{"compound": "bare cubic TaN(100), distorted", "system": "surface Ta atom (bonded to 5 N, and to F of the adsorbate; 0.5 Å below the adsorbate-free surface's top heavy atom; one of 3 alike) beside reacted ClF3 (split into Cl (on Ta) and 3 × F (on Ta)), coverage 0.65 per nm²", "method": "r²SCAN+rVV10", "remark": "the thin slab distorts; the surface is metastable, as it has a lower form; other products may be lower", "minimum bond distance r_min(Ta–N) [angstrom]": 2.19, "longest Ta–N bond [angstrom]": 2.32, "substrate–adsorbate bond distance d(Ta–F) [angstrom]": 1.90}